The (010) surface plane of InAl2Sb3 (space group Cc, #9) (thickness t = 6.7 Å) was studied in HISS+SOC (remark: doubtful: it includes the strain energy of another functional's geometry), where its surface energy σ equals 0.6 J/m2. Within HSE06, the (100) surface plane of ordered Cd0.8Hg0.2O (space group C2/m, #12) (thickness t = 14.4 Å) is found to have an E_vac − E_CBM of 4.6 eV. NiAsO4 (space group I4_1md, #109) was studied in SCAN0, where its magnetic moment per atom equals 0.2 μB per atom. A (110)-oriented film of Hf2Au3 (roughly 7 angstroms thick) was studied in rev-vdW-DF2, where its DOS within ~0.2 eV of E_F equals 0.833 states/eV per atom. Within r²SCAN, neutral interstitial H in Zr6RhAl2 (space group P-62m, #189) (27-atom supercell, elemental reference states) is found to have a formation energy of -0.8 eV. A (100)-oriented film of Ta2Al3 (approx. thickness 9 Å, Cu instead of the outermost Al) was studied in r²SCAN, where its work function φ equals 4.1 eV. La2CuAuIn6 (space group Amm2, #38) was studied in HSE06, where its compression modulus equals 69 GPa. Within PBEsol, the (100) surface plane of YAu2Ga2 (space group P4/nmm, #129) (thickness t = 6.4 Å) is found to have a DOS within ~0.2 eV of E_F of 0.754 states/eV per atom. Within TM, a neutral Ag vacancy defect (12-fold site) in ScAg8Zn4 (space group C2/m, #12) (supercell size: 26 atoms) is found to have a DOS within ~0.4 eV of E_F of 0.436 states/eV per atom. Within r²SCAN, the (110) surface plane of ScTiPd2 (space group P4/mmm, #123) (thickness t = 4.5 Å) is found to have an average distance from each atom to its closest neighbor of 2.579 Å, a film thickness t from the outermost nuclear positions of 2.375 Å and a shortest interatomic distance d_min of 2.520 Å. Within r2SCAN+D3(BJ), a neutral Ba vacancy defect in barium yttrium oxide (space group Fd-3m, #227) (supercell size: 28 atoms) is found to have a net spin magnetic moment per cell of 2 μ_B and a largest single-site spin moment (m_max) of 0.470 μ_B. Within HSE12s, a 2D sheet of PVS4 (space group C2/m, #12) (layer number N = 1) is found to have a magnetic moment per atom of 0.3 μB per atom. Within HSE06, LaScAl4 (space group F-43m, #216) (remark: doubtful: it includes the strain energy of another functional's geometry) is found to have a formation energy of -0.5 eV atom⁻¹. Within PBEsol, an Al substitutional on Ge (6-fold site) in EuCoGe3 (space group I4mm, #107) (on 1 of 15 sublattice sites) is found to have a DOS within ~0.4 eV of E_F of 1.452 states/eV per atom, a spin polarization ratio near the Fermi energy of 72.43 %, a net spin magnetic moment per cell of 33.39 μ_B and a largest single-site spin moment (m_max) of 6.644 μ_B. Within HSE06, Zn6SSe5 (space group Pmm2, #25) is found to have a calculated largest energy gap near the Fermi level of 2.402 eV and a calculated gap between the highest occupied and lowest unoccupied levels of 2.402 eV. A neutral Zr vacancy in a sheet of HfZrSSe3 (48-atom cell) was studied in HSE06 (remark: doubtful), where its E_vac − E_CBM equals 4.8 eV. Within PBEsol, the (10-10) surface of Sc2Ir3Zn (space group P-3m1) (11.5 Å film) is found to have a DOS within ~0.2 eV of E_F of 0.503 states/eV per atom. Within PBEsol, the (001) surface plane of ordered Zr0.5Ti0.5N (space group I4_1/amd, #141) (thickness t = 6.6 Å) is found to have a work function φ of 2.6 eV. A K substitutional on Cs in Cs2NpBr6 (space group Fm-3m, #225) (on 1 of 8 sublattice sites) was studied in AM05+U+SOC (remark: doubtful: the moment doesn't fit the electron count, so bands are partly filled on this k-mesh), where its net spin magnetic moment per cell equals 10.32 μ_B, its largest single-site spin moment (m_max) equals 2.841 μ_B and its magnitude of the largest atomic orbital magnetic moment equals 3.938 μ_B. Se substituting for Te in MgY2Te4 (space group I41/amd) (1 in 16) was studied in vdW-DF-C09 (remark: doubtful: it includes the strain energy of another functional's geometry), where its ΔE_sub equals -0.8 eV. Within r²SCAN, ScAg3Zn2 (space group P63/mmc) is found to have a formation energy of -0.2 eV atom⁻¹. Within r2SCANh, neutral antisite Al on the In sublattice (site 2 of 2) in In6AlSb7 (space group R3, #146) (supercell size: 42 atoms) is found to have a calculated largest energy gap near the Fermi level of 0.811 eV and a calculated gap between the highest occupied and lowest unoccupied levels of 0.811 eV. The (10-10) surface plane of TiIr3 (space group P6_3/mmc, #194) (thickness t = 9.5 Å) was studied in PBEsol (remark: doubtful), where its DOS within ~0.2 eV of E_F equals 0.932 states/eV per atom. Within HSE12s, Ni7Zn3 (space group C2/m, #12) (remark: doubtful: the run may have ended in a false, metastable or unconverged electronic or spin state) is found to have a magnetic moment per atom of 0.6 μB per atom. A neutral Sr vacancy defect (next to 6 As, 3 Cu and 3 Fe) in Sr3Cu2Fe2As4 (space group P-3m1, #164) (33-atom supercell, elemental reference states) was studied in HSE06 (remark: doubtful: it includes the strain energy of another functional's geometry), where its formation energy equals 3.6 eV. In substituting for Sr in double perovskite Sr2AlTaO6 (space group Fm-3m) (12.5% In) was studied in LDA, where its net spin magnetic moment per cell equals 0.981 μ_B and its largest single-site spin moment (m_max) equals 0.442 μ_B. Within SevenNet-l3i5 (machine-learned potential), the (110) surface of TiTaMnIr (space group F-43m) (8.7 Å film) is found to have a surface energy σ of 1.7 J/m2. A Mn substitutional on Si in thortveitite-type yttrium disilicate (on 1 of 6 sublattice sites) was studied in HSE06, where its ΔE_sub equals 5.6 eV. The (001) surface plane of NaRhF6 (space group Fm-3m, #225) (thickness t = 8.3 Å) was studied in PBEsol, where its DOS within ~0.2 eV of E_F equals 0.970 states/eV per atom, its spin polarization ratio near the Fermi energy equals -99.99 % and its largest single-site spin moment (m_max) equals 1.016 μ_B. Within N12, an Au substitutional on Rh in ZrRhPdNi (space group Pmmm, #47) (on 1 of 8 sublattice sites) (remark: doubtful) is found to have a net spin magnetic moment per cell of 0.001 μ_B. Within PBEsol, GdCr2Si2 (space group I4/mmm, #139) is found to have a magnetic moment per atom of 1.6 μB per atom. Pd substituting for Ge (site 1 of 2) in Ge (space group P43212) (1 in 48) was studied in r2SCAN0, where its calculated largest energy gap near the Fermi level equals 0.783 eV and its calculated gap between the highest occupied and lowest unoccupied levels equals 0.783 eV.